According to HSE06-D3(BJ)//r2SCAN+rVV10, the etch step (*O)2SiF2 + CF3(g) → (*O)SiF2• + *OCF3 (CF3• breaking the Si-O back bond, from the O side; once the site has reacted with 1 HF) on low-cristobalite SiO2(101) surface with 4.9 F per 100 Å² (1.63 nm² supercell) (remark: other bonds change too) has a theoretical gap of the thin slab with its surface states (at the transition state) of 3.72 eV.
At the r2SCAN+rVV10 level, the etch step *Al + *OH + HI(g) → *Al-I + H2O(g) (HI turning OH into H2O) on AlN(0001), with OH on three in four of the top Al atoms and H2O on the rest (1.00 nm² cell) (remark: one edge is a state of the slab's back; other bonds change too; the polar slab has an unscreened field; the surface is metastable, as it has a lower form) shows a theoretical gap of the thin slab with its surface states (after the step, with any gaseous product gone) of 2.70 eV.
According to HSE06-D3(BJ)//r2SCAN+rVV10, the etch step (*Ge)Ge(OH)3 + H2O(g) → *GeH + Ge(OH)4(g) (H2O breaking the last Ge-Ge back bond) on Ge(111):H (1 H per top Ge) (1.25 nm² supercell) (remark: its k-points omit Γ, so the gap may be too wide) has a theoretical gap of the thin slab with its surface states (before the step) of 1.82 eV, a highest occupied level of the slab (before the step, relative to vacuum) of -5.00 eV, a lowest unoccupied level of the slab (before the step, relative to vacuum) of -3.18 eV, a theoretical gap of the thin slab with its surface states (at the transition state) of 1.79 eV, a theoretical gap of the thin slab with its surface states (after the step, with any gaseous product gone) of 1.82 eV and a highest occupied level of the slab (after the step, with any gaseous product gone, relative to vacuum) of -4.87 eV.
At the HSE06-D3(BJ)//r2SCAN+rVV10 level, the reaction OH* + H2O2 → OOH* + H2O (surface group's replacement) on OH-terminated amorphous InGaZnO4 (6.9 OH nm⁻²) (1.16 nm² surface cell) (remark: one patch of a glass that a learned potential made) shows a theoretical gap of the thin slab with its surface states (before the step) of 3.00 eV, a highest occupied level of the slab (before the step, relative to vacuum) of -6.71 eV, a lowest unoccupied level of the slab (before the step, relative to vacuum) of -3.71 eV, a theoretical gap of the thin slab with its surface states (at the transition state) of 2.54 eV, a theoretical gap of the thin slab with its surface states (after the step, with any gaseous product gone) of 2.96 eV and a highest occupied level of the slab (after the step, with any gaseous product gone, relative to vacuum) of -6.38 eV.
At the HSE06-D3(BJ)//r2SCAN+rVV10 level, the etch step F2(g) → F (on a further H) + F (on a further N), with the surface's N-H parted, which frees HF (the first reaction of F2 near the Si-N back bond of (*N)3SiF) on amorphous Si3N4 with 4.3 F and 4.3 NH per nm² (near the site: one N that starts bonded to Si at 1.74, Si at 1.77 and Si at 1.79 Å, 1.16 nm² cell) (remark: its edge-sharing tetrahedra may be unusually reactive; one patch of a glass that a learned potential made; one site of one small amorphous model; the surface is metastable, as it has a lower form) shows a theoretical gap of the thin slab with its surface states (with the products adsorbed) of 4.90 eV.
At the r2SCAN+rVV10 level, the reaction GaCH3(g) → GaCH3* (adsorption of a growth species) on clean AlAs(001)-c(4×4)β (1.28 nm² surface cell) (remark: a bond of the slab itself opens; its k-points omit Γ, so the gap may be too wide) shows a theoretical gap of the thin slab with its surface states (before adsorption) of 1.18 eV and a theoretical gap of the thin slab with its surface states (with the molecule adsorbed) of 0.81 eV.
At the HSE06-D3(BJ)//r2SCAN+rVV10 level, the reaction Si2Cl6 → SiCl3* + SiCl3* (dissociative adsorption; SiCl3 = trichlorosilyl) on bare GaN(10-10) (0.99 nm² surface cell) shows a theoretical gap of the thin slab with its surface states (before the step) of 2.82 eV, a highest occupied level of the slab (before the step, relative to vacuum) of -6.30 eV, a lowest unoccupied level of the slab (before the step, relative to vacuum) of -3.49 eV, a theoretical gap of the thin slab with its surface states (after the step, with any gaseous product gone) of 2.86 eV, a highest occupied level of the slab (after the step, with any gaseous product gone, relative to vacuum) of -6.48 eV and a lowest unoccupied level of the slab (after the step, with any gaseous product gone, relative to vacuum) of -3.62 eV.
According to r2SCAN+rVV10, a neutral Ga atom on Si's site in H-terminated Si(001)-(2×1) (2.36 nm² surface cell) (remark: a state is metallic, and so sensitive to the k-mesh; its k-points omit Γ, so the gap may be too wide) has a theoretical gap of the thin slab with its surface states (with Ga in the second atomic layer) of 0.05 eV, a theoretical gap of the thin slab with its surface states (with Ga in the fourth atomic layer (between the dimer rows)) of 0.03 eV and a theoretical gap of the thin slab with its surface states (with Ga in the ninth atomic layer) of 0.04 eV.